{"formula": "α-cristobalite SiO2 (101) with silanol number αOH = 4.9 nm⁻² (single silanols)", "case": "O atom (in a molecule with no bond to the surface; bonded to P; accepting 2 H bonds from O) of intact adsorbed BuPO3H2, coverage 0.61 × 10¹⁴ cm⁻²", "xc": "HSE06 ΔSCF on r²SCAN+rVV10 geometries", "remark": "its lab check passed, but had no case like this", "O 1s core-electron binding energy (CEBE) from the adsorbate-free substrate's vacuum level on a scale anchored to one measured line [eV]": 536.88, "ΔBE(O 1s) vs. the substrate peak [eV]": -1.07}
{"formula": "amorphous HfO2 with a surface OH density of 6.7 nm⁻²", "case": "surface O atom (bonded to Hf, and to Hf of the adsorbate; level with the adsorbate-free surface's top heavy atom) beside the adsorbed product of the step O-HfCl3* + H2O → O-HfCl2(OH)* + HCl (earlier: HfCl4 binds at O-H and loses Cl as HCl), coverage 0.84 × 10¹⁴ cm⁻²", "xc": "PBEsol ΔSCF on r²SCAN+rVV10 geometries", "remark": "its lab check passed, but had no case like this; one small patch, and a learned potential made the glass; the product may have lower forms", "O 1s core-electron binding energy (CEBE) from the adsorbate-free substrate's vacuum level on a scale anchored to one measured line [eV]": 534.80, "ΔBE(O 1s) vs. the substrate peak [eV]": 0.28}
{"formula": "hydroxylated α-Al2O3(0001) slab carrying 15.3 bridging OH groups per square nanometer of surface", "case": "surface O atom (bonded to 2 Al, and to Al of the adsorbate; level with the adsorbate-free surface's top heavy atom) beside the adsorbed product of the step O-AlCl2* + H2O → O-AlCl(OH)* + HCl (earlier: AlCl3 monomer binds at O-H and loses Cl as HCl), coverage 0.73 × 10¹⁴ cm⁻²", "xc": "r²SCAN ΔSCF on r²SCAN+rVV10 geometries", "remark": "its lab check passed, but had no case like this; the product may have lower forms", "O 1s core-electron binding energy (CEBE) from the adsorbate-free substrate's vacuum level on a scale anchored to one measured line [eV]": 534.05, "ΔBE(O 1s) vs. the substrate peak [eV]": -0.19, "O 1s BE shift from the substrate line (initial-state part only) [eV]": -0.65, "final-state relaxation term in BE(O 1s) − BE(substrate O 1s) [eV]": 0.46}
{"formula": "amorphous InGaZnO4 with 6.9 OH per nm²", "case": "surface O atom (bonded to H and Ga, and to W of the adsorbate; donating an H bond to O; 1.4 Å below the adsorbate-free surface's top heavy atom) beside the adsorbed product of the step O-H* + WF6 → O-WF5* + HF, coverage 0.86 per nm²", "xc": "PBEsol ΔSCF on r²SCAN+rVV10 geometries", "remark": "its lab check passed, but had no case like this; one small patch, and a learned potential made the glass; the surface is metastable, as it has a lower form; the product may have lower forms", "O 1s core-electron binding energy (CEBE) from the adsorbate-free substrate's vacuum level on a scale anchored to one measured line [eV]": 537.04, "ΔBE(O 1s) vs. the substrate peak [eV]": 2.39}